Calculated properties

Formula, Symmetry, System, Theory, Remark, Result
Sr3Ti2O7 in the Ruddlesden-Popper structure with 2 substitutional Pb on the Sr sublattice per 2-formula-unit cell, -, "lowest arrangement found, stress-free, space group P-1, the ideal Ruddlesden-Popper cell's axes a ≤ b, single domain at 0 K and fixed strain", LDA, the same calculation in r2SCAN+rVV10 missed its lab check, lowest principal static permittivity 57.1; middle principal static permittivity 64.1; highest principal static permittivity 141
gas-phase reaction Mo(NtBu)2(StBu)2 → Mo(NtBu)2(SH)(StBu) + Me2C=CH2, -, -, transition-state theory on PBE0-D3(BJ)//ωB97M-V, not checked against measurements, log10 of the high-pressure rate constant in s⁻¹ (200 °C) -7.3; log10 of the high-pressure rate constant in s⁻¹ (300 °C) -3.5; log10 of the high-pressure rate constant in s⁻¹ (400 °C) -0.9
SiO2-covered Si3N4, -, "interstitial Na (charge +1; 2.9 Å into the amorphous SiO2 from the interface; nearest its centre are Na at 0.0 Å, O at 2.4 Å and O at 2.5 Å) in a stack", PBEsol on HSE06 geometries, atoms' shifts narrowly missed their lab check; one small model of the interface, "initial-state O 1s binding-energy shift caused by the defect (one atom 2.4 Å from the defect's centre) 1.13 eV; initial-state O 1s binding-energy shift caused by the defect (one atom 2.5 Å from the defect's centre) 1.05 eV; initial-state O 1s binding-energy shift caused by the defect (one atom 2.6 Å from the defect's centre, the lower in value of 2 sorts there) 1.04 eV; initial-state O 1s binding-energy shift caused by the defect (one atom 2.6 Å from the defect's centre, the higher in value of 2 sorts there) 1.10 eV; initial-state O 1s binding-energy shift caused by the defect (mean over 2 atoms 2.7 Å from the defect's centre) 0.93 eV; initial-state O 1s binding-energy shift caused by the defect (one atom 3.0 Å from the defect's centre) 0.91 eV"
gas-phase EI fragmentation pathway VOBr3 + e⁻ → VOBr2 + Br⁺ + 2e⁻, -, -, PBE0-D3(BJ)//ωB97X-D3(BJ), not checked against measurements, thermochemical threshold energy at 0 K 14.36 eV
InGaZnO4 in the amorphous state, -, O atom (of those within 4 Å) whose 1s level changes most at an O vacancy holding one H (charge -1; with two electrons trapped on metals), HSE06 ΔSCF on r2SCAN geometries, "not checked against measurements; a learned potential made the glass; without the cell's charged background, about 0.2 eV higher per unit of positive charge; some sites may ionize in a larger cell; some sites aren't minima in HSE06; some sites include a lasting rearrangement of the glass; most sites are probably less stable than at charge +1", "core-level O 1s binding-energy shift (relative to its element's mean in the defect-free film, mean over the 5 sites where it's bonded to 2 In, 1 Ga and 1 Zn) 0.26 eV; core-level O 1s binding-energy shift (relative to its element's mean in the defect-free film, mean over the 3 sites where it's bonded to 1 In, 1 Ga and 1 Zn) -0.57 eV; core-level O 1s binding-energy shift (relative to its element's mean in the defect-free film, mean over the 5 sites where it's bonded to 1 In and 3 Zn) -0.87 eV"
(101) face of low cristobalite (SiO2) carrying 4.9 NH2 per nm², -, "reaction N-H* + AlMe2(OiPr) → N-AlMe(OiPr)* + CH4 (first ligand exchange), 1.63 nm² cell", transition-state theory on RPBE//r2SCAN+rVV10, "r2SCAN+rVV10 missed its lab check on barriers; the surface is metastable, as it has a lower form", "log10 of the rate constant of crossing the barrier in s⁻¹ (from the adsorbed state, 100 °C) -6.9; log10 of the rate constant of crossing the barrier in s⁻¹ (from the adsorbed state, 200 °C) -2.9; log10 of the rate constant of crossing the barrier in s⁻¹ (from the adsorbed state, 300 °C) -0.3; log10 of the rate constant of crossing the barrier in s⁻¹ (from the adsorbed state, 400 °C) 1.5"
β-Si3N4, P63/m, "vacancy of N next to a vacancy of Si, on the N site with 3 Si neighbours at a mean 1.73 Å, net spin 1 μB at charge -2 and 0 μB at charge -3", r2SCAN, "one charge is never the lowest (negative U); from an extrapolated curve; such barriers missed their lab check, and real ones can be far lower", classical capture barrier from the configuration-coordinate curves (hole capture at charge -3) 1.24 eV
"aqueous conversion of [TeO2(OH)(H2O)]⁻ (seesaw, singlet) to [Te(OH)5]⁻ (square pyramidal, singlet)", -, balanced by liquid water, ωB97M-V/SMD//B3LYP-D4 with 12 explicit outer waters and a learned potential's vibrations, not checked against measurements; unsure by about 10 kJ/mol, standard Gibbs energy change at 25 °C 43.0 kJ/mol
CoSi2, "Fm-3m, no. 225", Ta_Co center, r2SCAN, not checked against measurements, solution energy (against bulk Ta and bulk Co) 2.91 eV
"Pt–Pt pair (neutral atoms, isolated)", -, "lowest electronic state found, head-on collision, by centre-of-mass energy", scalar-relativistic r2SCAN, "not checked against measurements; lacks spin-orbit coupling, which matters here", distance of closest approach (at 1 eV) 1.857 Å; distance of closest approach (at 3 eV) 1.800 Å; distance of closest approach (at 10 eV) 1.671 Å; distance of closest approach (at 30 eV) 1.492 Å; distance of closest approach (at 100 eV) 1.251 Å
SiH2(NMe2)2 adsorbed on bare Ru(0001), -, "coverage 0.99 per nm², intact", r2SCAN+rVV10, "at best metastable, as a reacted form is lower in r2SCAN+rVV10", net Bader charge on the adsorbate 0.12 e; work function change on adsorption -1.12 eV
CoH(PF3)4* dissociation to Co(PF3)4* and H* on the Al/Co-terminated CoAl(110) surface at a preadsorbed PF3 coverage of 1.9 nm⁻², -, 1.6 nm² cell, rev-vdW-DF2, this method missed its lab check on clean surfaces' barriers; the program warned about an electronic state, "activation barrier from the adsorbed reactant 0.42 eV; energy of the transition state relative to the gas-phase reactant -0.27 eV; energy of the transition state less that on the clean surface, both relative to the gas -0.04 eV"